DFT results

| crystal | system | method | remark | result |
|---|---|---|---|---|
| hydrolysis of the Si–Br bond in SiH2(SiH3)–Br (a cluster model of halogen-etched silicon) in aqueous solution | +3 explicit H2O, pure H2O, associative | PBE0-D3(BJ)/SMD//B3LYP-D4 | this method missed its lab check | ΔG of the reactant complex vs. separated reactants (25 °C) 22.9 kJ/mol; ΔGIM relative to the sum of the isolated reactants (adduct intermediate, T = 25 °C) 9.6 kJ/mol; Gibbs free energy of the product complex relative to the separated reactants at 25 °C -15.7 kJ/mol |
| Ge-Ge bond cleavage by F⁻ in the germanium cluster model Ge(GeH3)2(OH)-GeH3 in water | microsolvated by 3 additional H2O, c(etchant) = 1 mol/L, direct path without an adduct | LC-ωPBE-D3(BJ)/SMD//B3LYP-D4 | this method missed its lab check | ΔG of the reactant complex vs. separated reactants (25 °C) 29.3 kJ/mol; G(intermediate) − G(separated reactants) at 25 °C (bond broken, new group on the center) 132.0 kJ/mol; free energy of the hydrogen-transfer transition state TS2 with respect to the isolated reactants at 25 °C 143.0 kJ/mol; Gibbs free energy of the product complex relative to the separated reactants at 25 °C 61.9 kJ/mol |
| breaking of the P–O linkage by H3PO4 in water for phosphosilicate glass modeled as the PO(OH)2-OSi(OH)3 cluster | microsolvated by 3 additional H2O, c(etchant) = 1 mol/L, direct path without an adduct | LC-ωPBE-D3(BJ)/SMD//B3LYP-D4 | this method missed its lab check | ΔG of the reactant complex vs. separated reactants (25 °C) -12.4 kJ/mol; Gibbs energy of the transition state relative to the separated reactants (P-O forms, P-O breaks and H transfer, 25 °C) 146.9 kJ/mol; Gibbs free energy of the product complex relative to the separated reactants at 25 °C 8.5 kJ/mol |
| hydrolysis of the Ge–F bond in [GeF4–F]⁻ by H2O in aqueous solution | +3 explicit H2O, pure H2O, associative | LC-ωPBE-D3(BJ)/SMD//B3LYP-D4 | this method missed its lab check | ΔG of the reactant complex vs. separated reactants (25 °C) 26.4 kJ/mol; ΔG of TS1 for Ge-O bond formation at 25 °C with respect to the separate reactants 33.8 kJ/mol; free energy of intermediate 1 (adduct) at 25 °C with respect to the separated reactants -23.0 kJ/mol; ΔG(IM2) relative to isolated reactants (adduct, T = 25 °C) -5.7 kJ/mol; G(TS3, Ge-F breaking + H transfer) − G(separated reactants) at 25 °C 36.5 kJ/mol; Gibbs free energy of the product complex relative to the separated reactants at 25 °C -0.7 kJ/mol |
| Si–N bond cleavage by aqueous NH2O⁻ in the silicon nitride cluster model Si(OH)3-NHSiH3 | with 3 extra explicit water molecules and 1 M etchant, via an associative route | ωB97M-V/C-PCM//B3LYP-D4 | this method missed its lab check | ΔG of the reactant complex vs. separated reactants (25 °C) -28.4 kJ/mol; ΔG of TS1 for Si-O bond formation at 25 °C with respect to the separate reactants 14.2 kJ/mol; free energy of intermediate 1 (adduct) at 25 °C with respect to the separated reactants -11.2 kJ/mol; free energy of the hydrogen-transfer transition state TS2 with respect to the isolated reactants at 25 °C 31.9 kJ/mol; ΔG(IM2) relative to isolated reactants (adduct, T = 25 °C) 25.3 kJ/mol; Gibbs free energy of the product complex relative to the separated reactants at 25 °C -38.8 kJ/mol |
| the aqueous cleavage of the Si-O bond of Si(OSiH3)3-OH (a cluster model of SiO2) by water (helped by H3PO4) | 3 further explicit waters, etchant at 1 mol/L, associative path | PBE0-D3(BJ)/SMD//B3LYP-D4 | this method missed its lab check | ΔG of the reactant complex vs. separated reactants (25 °C) 9.4 kJ/mol; ΔG‡(TS1) relative to separated reactants (Si–O formation + 2 H transfers, 25 °C) 72.9 kJ/mol; ΔGIM relative to the sum of the isolated reactants (adduct intermediate, T = 25 °C) 69.0 kJ/mol; Gibbs free energy of TS2 (Si–O bond cleavage) relative to the separated reactants at 25 °C 72.2 kJ/mol; Gibbs free energy of the product complex relative to the separated reactants at 25 °C 15.9 kJ/mol |
| the aqueous cleavage of the P-O bond of PO(OH)2-OSi(OH)3 (a cluster model of phosphosilicate glass) by water (helped by H3PO4) | 3 further explicit waters, etchant at 1 mol/L, associative path | ωB97M-V/C-PCM//B3LYP-D4 | this method missed its lab check | ΔG of the reactant complex vs. separated reactants (25 °C) 18.4 kJ/mol; ΔG‡(TS1) relative to separated reactants (P–O formation + 2 H transfers, 25 °C) 98.7 kJ/mol; ΔGIM relative to the sum of the isolated reactants (adduct intermediate, T = 25 °C) 80.9 kJ/mol; G(TS2) − ΣG(isolated reactants) for P–O bond breaking with 2 H transfers at 25 °C 95.3 kJ/mol; Gibbs free energy of the product complex relative to the separated reactants at 25 °C -0.7 kJ/mol |
| aqueous Ge-O scission with H3PO4 as the etching species (GeF3-OGe(OH)3 cluster for GeO2) | with 3 extra explicit water molecules and 1 M etchant, via an associative route | r²SCAN-D4/SMD//B3LYP-D4 | this method missed its lab check | ΔG of the reactant complex vs. separated reactants (25 °C) 6.9 kJ/mol; free energy of intermediate 1 (adduct) at 25 °C with respect to the separated reactants -43.1 kJ/mol; ΔG‡(TS2) with respect to the separated reactants for Ge–O bond formation at 25 °C -22.1 kJ/mol; ΔG(IM2) relative to isolated reactants (adduct, T = 25 °C) -68.8 kJ/mol; free energy of the third transition state (2 hydrogen transfers) relative to the isolated reactants at 25 °C -35.1 kJ/mol; G(INT3, adduct) − G(separated reactants) at 25 °C -55.3 kJ/mol |
| the aqueous cleavage of the Si-Cl bond of SiCl3-Cl by water (helped by HF) | 3 further explicit waters, etchant at 1 mol/L, associative path | DLPNO-CCSD(T)/CBS//B3LYP-D4 plus ωB97M-V/SMD solvation | this method missed its lab check | ΔG of the reactant complex vs. separated reactants (25 °C) 38.0 kJ/mol; ΔG_TS1 referenced to the separate reactants (Si–F bond making and H transfer, T = 25 °C) 64.5 kJ/mol; free energy of intermediate 1 (adduct) at 25 °C with respect to the separated reactants 9.2 kJ/mol; ΔG‡(TS2) with respect to the separated reactants for Si–O bond formation at 25 °C 27.3 kJ/mol; ΔG(IM2) relative to isolated reactants (adduct, T = 25 °C) 9.9 kJ/mol; relative Gibbs energy of transition state 3 (Si-F cleavage and 2 H transfers, separated reactants = 0, 25 °C) 68.9 kJ/mol |
| the aqueous cleavage of the Si-O bond of Si(OH)3-OSi(OH)3 (a cluster model of SiO2) by OH⁻ | 6 further explicit waters, etchant at 1 mol/L, associative path | PBE0-D3(BJ)/SMD//B3LYP-D4 | this method missed its lab check | ΔG of the reactant complex vs. separated reactants (25 °C) -43.2 kJ/mol; ΔG of TS1 for Si-O bond formation at 25 °C with respect to the separate reactants 22.6 kJ/mol; free energy of intermediate 1 (adduct) at 25 °C with respect to the separated reactants 20.0 kJ/mol; ΔG(IM2) relative to isolated reactants (adduct, T = 25 °C) -3.4 kJ/mol; Gibbs energy ΔG of the Si–O bond-breaking transition state TS3 at 25 °C referenced to infinitely separated reactants 9.7 kJ/mol; Gibbs free energy of the product complex relative to the separated reactants at 25 °C -31.6 kJ/mol |
| aqueous cleavage of the Si-O bond of SiF-O at a corner of the cage Si4O6, whose other corners bear H (a cluster model of SiO2) by water | +3 explicit H2O, pure H2O, associative | r²SCAN-D4/SMD//B3LYP-D4 | this method missed its lab check | ΔG of the reactant complex vs. separated reactants (25 °C) 20.6 kJ/mol; ΔG of TS1 for Si-O bond formation at 25 °C with respect to the separate reactants 28.6 kJ/mol; free energy of intermediate 1 (adduct) at 25 °C with respect to the separated reactants 8.6 kJ/mol; free energy of the hydrogen-transfer transition state TS2 with respect to the isolated reactants at 25 °C 14.0 kJ/mol; ΔG(IM2) relative to isolated reactants (adduct, T = 25 °C) 11.4 kJ/mol; Gibbs free energy of the product complex relative to the separated reactants at 25 °C -76.4 kJ/mol |
| B–F hydrolysis of [B(OH)3-F]⁻ (aq, HF-assisted) | dissociative mechanism, 3 additional explicit waters, etchant concentration 1 mol/L | ωB97M-V/C-PCM//B3LYP-D4 | this method missed its lab check | ΔG of the reactant complex vs. separated reactants (25 °C) -3.4 kJ/mol; Gibbs energy of the first transition state relative to the separated reactants (B-F breaks and H transfer, 25 °C) 26.6 kJ/mol; Gibbs energy of the first intermediate relative to the separated reactants (with the bond broken and nothing in its place, 25 °C) -9.7 kJ/mol; ΔG(separated reactants → TS2) at 25 °C with 2 H transfers in TS2 23.8 kJ/mol; second-intermediate free energy ΔG measured from the separate reactants at 25 °C (bond ruptured, nothing bound in its place) -11.8 kJ/mol; ΔG‡ for B-O bond formation via TS3 measured from the separated reactants at 25 °C 20.2 kJ/mol |
| wet-etch reaction in which aqueous H3O⁺ hydrolyzes the Si-N bond of SiH(NH2)2-NHSiH3 (a molecular model of polysilazane or H-rich nitride) | with 3 extra explicit water molecules and 1 M etchant, via an associative route | ωB97M-V/C-PCM//B3LYP-D4 | this method missed its lab check | ΔG of the reactant complex vs. separated reactants (25 °C) -15.8 kJ/mol; ΔG of TS1 for Si-O bond formation at 25 °C with respect to the separate reactants -4.6 kJ/mol; free energy of intermediate 1 (adduct) at 25 °C with respect to the separated reactants -28.2 kJ/mol; ΔG(IM2) relative to isolated reactants (adduct, T = 25 °C) 2.6 kJ/mol; G(INT3, adduct) − G(separated reactants) at 25 °C -73.5 kJ/mol; free energy ΔG at 25 °C of transition state 4 (formation of the Si-O bond) relative to the free reactants -32.1 kJ/mol |
| aqueous Si-N scission with HF as the etching species (Si(OH)3-NHSi(CH3)3 cluster for SiCN) | with 3 extra explicit water molecules and 1 M etchant, via an associative route | r²SCAN-D4/SMD//B3LYP-D4 | this method missed its lab check | ΔG of the reactant complex vs. separated reactants (25 °C) 2.1 kJ/mol; ΔG of TS1 for Si-F bond formation at 25 °C with respect to the separate reactants 18.1 kJ/mol; ΔGIM relative to the sum of the isolated reactants (adduct intermediate, T = 25 °C) -21.2 kJ/mol; Gibbs free energy of TS2 (Si–N bond cleavage) relative to the separated reactants at 25 °C -8.0 kJ/mol; Gibbs free energy of the product complex relative to the separated reactants at 25 °C -45.2 kJ/mol |
| aqueous reaction of HCl with Ge(OH)3-NH2 (a model cluster for the oxidised surface of germanium nitride) that breaks the Ge–N bond | reactants plus 3 explicit H2O, preformed etchant complex conc. 1 M, associative mechanism | LC-ωPBE-D3(BJ)/SMD//B3LYP-D4 | this method missed its lab check | ΔG of the reactant complex vs. separated reactants (25 °C) -28.9 kJ/mol; ΔG of TS1 for Ge-Cl bond formation at 25 °C with respect to the separate reactants -15.6 kJ/mol; ΔGIM relative to the sum of the isolated reactants (adduct intermediate, T = 25 °C) -35.8 kJ/mol; Gibbs free energy of TS2 (Ge–N bond cleavage) relative to the separated reactants at 25 °C -2.8 kJ/mol; Gibbs free energy of the product complex relative to the separated reactants at 25 °C -45.8 kJ/mol |
| HF2⁻-induced splitting of Si(OH)3-OSi(OH)3 (SiO2 model cluster) at its Si–O bond under aqueous conditions | with 4 extra explicit water molecules and 1 M etchant, via an associative route | ωB97M-V/C-PCM//B3LYP-D4 | this method missed its lab check | ΔG of the reactant complex vs. separated reactants (25 °C) -12.2 kJ/mol; ΔG of TS1 for Si-F bond formation at 25 °C with respect to the separate reactants 31.6 kJ/mol; ΔGIM relative to the sum of the isolated reactants (adduct intermediate, T = 25 °C) 9.7 kJ/mol; Gibbs free energy ΔG at 25 °C of the second transition state, in which the Si–O bond breaks and H is transferred, referenced to infinitely separated reactants 24.8 kJ/mol; Gibbs free energy of the product complex relative to the separated reactants at 25 °C -10.4 kJ/mol |